Calculated properties

When a Zn atom (bonded to 4 O; 3.72 Å from the defect) at an O vacancy holding one H (charge +1; as H on metal; the missing O was bonded to 2 In and 2 Zn; nearest metals Zn at 2.0 Å, In at 2.1 Å, In at 2.4 Å, Zn at 2.5 Å and Zn at 3.5 Å) in amorphous multicomponent oxide with In, Ga and Zn cations in a mole ratio of 2:1:3 is calculated with r2SCAN meta-GGA (remark: such values missed their lab check; a learned potential made the glass), the ⁶⁷Zn quadrupole coupling C_Q (eQV_zz/h) is 19.0 MHz and the quadrupole asymmetry parameter η is 0.62.
When Ni occupying the Al sublattice at the Σ9 (221)[1-10] symmetric tilt boundary of CsCl-structured RuAl (1.25 at/nm² of solute) is calculated with LAK + Landauer transport (remark: the same calculation in r2SCAN missed its lab check on pure metals' clean boundaries; may not be converged), the impurity-induced excess boundary resistance (resistance × area) is 0.174 fΩ m², the Sharvin-corrected specific resistance is 1.07 fΩ m², the ⟨R⟩, average electron reflection probability is 59.6 % and the Landauer G/A is 0.5550 ×10¹⁵ S/m².
When an ordered alloy with S substituting for 1 of 16 Si atoms in Si [No. 227] (neutral Si15S supercell, space group R3m) is calculated with r2SCAN meta-GGA (remark: a metastable form, as the cell has a lower one with no load), the average lattice parameter a referred to the host unit cell is 5.436 angstrom, the average unit-cell angle α referred to the host lattice is 89.33 degrees, the β, host cell mean is 89.33 degrees and the mean host-cell angle γ is 89.33 degrees.
We ran r2SCAN on r2SCAN+rVV10 geometries on intact adsorbed Mo(CO)6 on non-crystalline InGaZnO4 carrying 6.9 OH per nm² of surface (adsorbed at an areal density of 0.86/nm²) (remark: one small patch, and a learned potential made the glass; the surface is metastable, as it has a lower form) and found that its vacuum level with the adsorbate relative to that of the adsorbate-free surface is 0.19 eV.
When GaP (space group F-43m) doped with C to 1.5×10²¹ cm⁻³ (6.25% substitution of P) (neutral dopants in a periodic supercell, undoped r2SCAN lattice parameters, without SOC) is calculated with TASK on r2SCAN geometries (remark: not checked against measurements), the ΔE_VBM (doped minus undoped, host cores aligned) is 0.083 eV, the retained spectral weight at the valence band maximum (VBM) is 98 %, the C character of the VBM is 4.4 %, the conduction-band shift ΔEc relative to the undoped crystal, aligned at the host cores is 0.091 eV, the CBM spectral weight is 97 % and the C contribution to the conduction band minimum is 0.9 %.
We ran r2SCAN meta-GGA on a complex of a Zn atom occupying a Ga lattice site and a N vacancy in wurtzite GaN (in the q = 0 charge state) (remark: the vacancy's electrons may be shared out unevenly) and found that its average net Bader charge of 3 gallium atoms at a distance of 2.4 Å from the defect centre is 1.21 e, its average net Bader charge of 3 nitrogen atoms at a distance of 2.5 Å from the defect centre is -1.59 e, its average net Bader charge of 5 nitrogen atoms at a distance of 3.3 Å from the defect centre is -1.60 e, its average net Bader charge of 3 gallium atoms at a distance of 4.0 Å from the defect centre is 1.61 e and its net Bader charge of one nitrogen atom located 4.1 Å from the centre of the defect is -1.61 e.
We ran PBEsol ΔSCF on r2SCAN+rVV10 geometries on a surface O atom (bonded to H and 3 Y; 0.2 Å above the adsorbate-free surface's top heavy atom) beside reacted acetylacetone (enol) (split into C5H7O2 (on Y) and H (on O)) on uncovered (111) face of Y2O3 in its bixbyite form (adsorbed at an areal density of 0.52/nm²) (remark: its lab check passed, but had no case like this; other products may be lower) and found that its EB(O 1s) (adsorbate-free surface E_vac = 0, calibrated to one experimental line) is 536.55 eV and its ΔEB(O 1s) relative to the substrate line is 2.50 eV.
When Al6 cluster adsorbed on monolayer MoSe2 (unreacted with the surface) is calculated with HSE06+D3(BJ)//r2SCAN+rVV10 (remark: the same calculation in r2SCAN+rVV10 missed its lab check), the ΔE(upright or heaped − flat-lying) is -0.70 eV.
We ran HSE06 hybrid DFT on magnesium- and molybdenum-codoped wurtzite GaN, with 37.5% and 12.5% of cation sites occupied, respectively (relaxed lattice parameters and positions (zero stress), one Ga24Mg18Mo6N48 SQS, no configurational averaging) (remark: not checked against measurements) and found that its lattice constant a is 3.300 angstrom and its c-axis lattice constant is 5.215 angstrom.
We ran r2SCAN-D4//ωB97X-D3(BJ) on the gas-phase ion-pair formation e⁻ + Ru(NH2)(hfac)(CO)2 → Ru(NH2)(CO)2⁺ + hfac⁻ + e⁻ (hfac: hexafluoroacetylacetonato) (remark: not checked against measurements; a ground state's spin is unsure) and found that its thermochemical threshold at 0 K is 7.71 eV.
We ran r2SCAN-D4//ωB97X-D3(BJ) on the gas-phase abstraction Mo((CH3)3CN)2Cl2 + H → Mo((CH3)3CN)2Cl + HCl (remark: the same calculation in ωB97M-V missed its lab check on activation energies; the saddle lies below the separated products) and found that its enthalpy of activation at 298 K (doublet pathway, from separated reactants) is -23.0 kJ/mol.
We ran r2SCAN+rVV10 on a MoSSe homobilayer with atomic sequence Se-Mo-S-S-Mo-Se from the bottom, stacked midway between AbA BcB and AbA CaC (under +4% biaxial strain, stacking listed bottom to top, anions in uppercase) (remark: not checked against measurements) and found that its total energy referenced to the AbA BcB-stacked structure is 18.15 meV per unit cell and its spacing of the atomic planes bounding the van der Waals gap is 3.121 angstrom.
We ran r2SCAN molecular dynamics on one impact of a neutral 15 eV Ar atom on Cl-covered monoclinic HfO2(-111) with 2.3 terminal (on-top) and 6.9 bridging Cl per nm² (θi = 0°, aim point 0.1 Å off the centre of the largest gap between the top atoms, impact parameters 0.14 Å to O (0.6 Å below the top) and 1.89 Å to Hf (0.1 Å below the top), T = 0 K, depth zero at the host's topmost atom and positive inward) (remark: the total energy wasn't well conserved; one trajectory, not a mean) and found that its kinetic energy (KE) of the substrate atoms at a simulation time of 53.7 fs is 3.88 eV, its kinetic energy (KE) of the substrate atoms at a simulation time of 58.9 fs is 5.02 eV, its kinetic energy (KE) of the substrate atoms at a simulation time of 132.3 fs is 4.16 eV, its kinetic energy (KE) of the substrate atoms at a simulation time of 195.3 fs is 6.18 eV, its kinetic energy (KE) of the substrate atoms at a simulation time of 219.3 fs is 5.76 eV and its kinetic energy (KE) of the substrate atoms at a simulation time of 267.3 fs is 6.35 eV.
We ran RPBE ΔSCF on r2SCAN+rVV10 geometries on a C atom (in C6H18HfN3; bonded to 3 H and N; one of 6 alike) of the adsorbed product of the step Hf(NMe2)4 → Hf(NMe2)3* + NMe2* on bare W(110) (coverage 0.88 per nm²) (remark: not checked against measurements; the product may have lower forms) and found that its core-level C 1s binding-energy shift (relative to C bonded to 3 H and N in gaseous Hf(NMe2)4, a mean over 8 such atoms, after adding the adsorbate-free surface's work function) is -0.70 eV.
When a Fe atom occupying a Ga lattice site in zincblende GaAs [No. 216] (total magnetic moment 5 μB for q = 0 and 4 μB for q = -1) is calculated with HISS (remark: such values missed their lab check), the classical (Franck-Condon) emission energy for radiative electron capture at charge 0 is 1.46 eV, the Franck-Condon photoionization energy for electron release from charge -1 is 1.65 eV, the vertical photoluminescence energy for hole capture at charge -1 is 0.07 eV and the Franck-Condon photoionization energy for hole release from charge 0 is 0.26 eV.
When HfO2, tetragonal, S.G. P42/nmc, cation sites 6.25% La and 6.25% V (relaxed lattice parameters and positions (zero stress), one Hf28La2V2O64 SQS, no configurational averaging) is calculated with r2SCAN+rVV10 (remark: not checked against measurements; the tetragonal cell is distorted, and is tetragonal only on average), the smallest pseudocubic lattice constant is 5.082 angstrom, the middle pseudocubic lattice parameter is 5.112 angstrom and the longest cell edge in the pseudocubic setting is 5.196 angstrom.
We ran HSE06 hybrid DFT on interstitial Si near the interface of Si4O5N2 on Si(001) (0.3 Å into the amorphous Si4O5N2 from interface 1, bonded to 1 N + 3 Si at charge +2, bonded to 1 O + 2 Si at charge -2) (remark: one site in one model; a charge may be bound only by the small cell; this method missed its lab check) and found that its isotropic HFCC (29Si) of the atom with the largest spin population, charge state -1 is -480.2 MHz.
We ran optB88-vdW//rev-vdW-DF2 on the reaction Ru(cymene)(chd)* → Ru(cymene)* + chd* on Ru(10-15) precovered with 5.9 NH per nm² (1.69 nm² cell, chd: 1,3-cyclohexadiene, cymene: p-cymene) (remark: the same calculation in rev-vdW-DF2 missed its lab check on clean surfaces' barriers; the layer rearranges into a higher form than its reference, and a lower one may exist; the search may have missed a lower arrangement of the layer) and found that its apparent activation barrier, referenced to the gas-phase reactant is -2.22 eV and its change in transition-state energy from the clean surface, with both energies relative to the gas is 2.89 eV.
We ran r2SCAN meta-GGA on cation-codoped polar orthorhombic Hf0.5Zr0.5O2 containing Y (6.25% of cation sites) and Ta (6.25% of cation sites) (0% biaxially strained (001) film, disorder represented by a single Hf14Zr14Y2Ta2O64 SQS, concerted polarization flip along the tetragonal pathway) (remark: the same calculation in r2SCAN+rVV10 missed its lab check; real films switch at far lower fields) and found that its intrinsic coercive field for forward switching, from the steepest slope of the energy path is 14.5 MV/cm and its backward intrinsic coercive field (maximum-slope estimate from the switching path) is 11.1 MV/cm.
When an O atom (bonded to 4 In; 3.34 Å from the defect) at an O vacancy holding one H (charge -1; as H on metal; the missing O was bonded to 3 In; nearest metals In at 1.7 Å, In at 1.9 Å, In at 2.2 Å, In at 3.3 Å and In at 3.7 Å) in amorphous In-Zn oxide (In:Zn = 2:1) is calculated with HSE06 on r2SCAN geometries (remark: such values missed their lab check; a learned potential made the glass; it may ionize in a larger cell; metals trap two of the electrons, and in HSE06 such forms are almost never as stable as charge +1; the sign means little, as η is near 1), the ¹⁷O quadrupolar coupling constant C_Q is 2.11 MHz.
We ran GGA-PBEsol on an isolated Cr adatom on Hf(0001) and found that its shortest adatom–Hf bond length at the saddle point of the hop with the lowest activation energy is 2.64 angstrom, its height above the topmost atom of the clean surface at the saddle point of the lowest-barrier hop is 2.00 angstrom and its absolute Hirshfeld spin moment of the adatom at the saddle point of the easiest hop is 3.78 μ_B.
When the reaction I* + H* → HI(g) (recombinative desorption) at the two atoms of one dimer (Si-I and Ge-H) on Si(001)-(2×1):H surface, apart from the reacting sites (periodic surface cell, 2.36 nm²) is calculated with ωB97M-V//r2SCAN+rVV10 (remark: r2SCAN+rVV10 missed its lab check on barriers; a lower path may exist; no saddle was found), the Ea is 2.91 eV.
We ran r2SCAN meta-GGA on an O atom (bonded to 3 In and 1 Zn; 3.97 Å from the defect) at interstitial H (charge -1; as a hydroxyl; nearest metals Zn at 2.4 Å, In at 2.7 Å, In at 2.8 Å, In at 2.8 Å and Ga at 3.4 Å) in amorphous multicomponent oxide with In, Ga and Zn cations in a mole ratio of 4:2:3 (remark: such values missed their lab check; a learned potential made the glass; it may ionize in a larger cell; metals trap two of the electrons, and in HSE06 such forms are almost never as stable as charge +1; includes a lasting rearrangement of the glass; the sign means little, as η is near 1) and found that its ¹⁷O quadrupolar coupling constant C_Q is -1.68 MHz and its quadrupole asymmetry parameter η is 0.94.
When (CH3)3SiCl* on an otherwise adsorbate-free Cu(110) facet (intact molecule, surface coverage 0.93 nm^-2) is calculated with r2SCAN+rVV10, the adsorbate charge state from Bader charge analysis (net charge, electron gain negative) is -0.01 e and the adsorption-induced work function change is -1.03 eV.
When N_P at the P core of the 90° Shockley partial dislocation in InP [No. 216] (Burgers vector 1/6⟨112⟩, line along ⟨110⟩, glide plane (111), core structure: glide set, with the double-period reconstruction, one defect per 16.7 Å of line) is calculated with r2SCAN meta-GGA (remark: this method missed its lab check in Si), the binding energy to the dislocation (positive = attractive) at a Fermi level 0.49 eV above the VBM is 0.68 eV and the binding energy to the dislocation (positive = attractive) at a Fermi level 1.03 eV above the VBM is 0.75 eV.
We ran r2SCAN+rVV10 on the reaction Hf-O + HBr → Hf-Br + H-O of one molecule with one Hf-O bond in a-HfSiO4 (r(Hf–O) = 1.99 Å, θ(Hf–O–Si) = 109°, one bond selected for low ETS, attacked Hf CN = 5 (O), leaving O CN = 1 (Si) + 1 (Hf)) (remark: not checked against measurements; a learned potential made the glass; the search is unsure in glasses with a metal) and found that its insertion energy of the intact molecule from the gas phase to a site beside the bond in the empty glass is -0.52 eV.
When the arsenic vacancy (V_As) close to the interface of gallium-terminated GaAs(001) with HfO2 (depth 7.6 Å into GaAs from interface 1 (top cation-terminated GaAs(001)/HfO2 interface), bonded to 4 Ga) is calculated with r2SCAN meta-GGA (remark: one site in one model; includes a wider rearrangement of the stack; the same calculation in HSE06 missed its lab check), the effective electron correlation energy, U_eff, of the defect in charge state -1 is 0.70 eV.
When the adsorbed product of the step SiH2Cl* → SiH2* + Cl* (earlier: SiH2Cl2 dissociates at its bond to Cl) on bare Rh(111) (coverage 1.01 per nm²) is calculated with r2SCAN on r2SCAN+rVV10 geometries (remark: the product may have lower forms), the work function after adsorption is 4.99 eV.
We ran ωB97X-D3(BJ) on gaseous InCl2(hfac) (name: dichloro(hexafluoroacetylacetonato)indium) and found that its zero-point energy is 1.911 eV.
When an O atom (bonded to 3 In at 2.09 to 2.17 Å) in a-In-Zn-O (cation ratio In:Zn = 1:1) (quenched, defect-free, sample ID 5) is calculated with r2SCAN with semicore states (remark: such values missed their lab check; a learned potential made the glass), the ¹⁷O quadrupolar coupling constant C_Q is -3.67 MHz.
We ran r2SCAN meta-GGA on an O atom (bonded to 2 In and 2 Zn; 3.45 Å from the defect) at interstitial H (charge -1; as a hydroxyl; nearest metals Zn at 2.4 Å, Zn at 2.9 Å, In at 2.9 Å, Zn at 2.9 Å and In at 3.0 Å) in a-In-Zn-O (cation ratio In:Zn = 1:3) (remark: such values missed their lab check; a learned potential made the glass; it may ionize in a larger cell; metals trap two of the electrons, and in HSE06 such forms are almost never as stable as charge +1; includes a lasting rearrangement of the glass) and found that its ¹⁷O quadrupolar coupling constant C_Q is -2.63 MHz and its quadrupole asymmetry parameter η is 0.47.
We ran LC-ωPBE-D3(BJ)/SMD//B3LYP-D4 on the cleavage of the Si-N bond in Si(NH2)(OH)2-NHSiH3 (Si3N4 cluster model) by aqueous HF in the presence of HCl (3 additional explicit water molecules, 1 M preassociated etchant, associative pathway) (remark: this method missed its lab check; in ωB97M-V/SMD it lies below a neighboring minimum, so is no barrier from that side) and found that its ΔG(separated reactants → TS2) at 25 °C (H transfer) is -50.5 kJ/mol.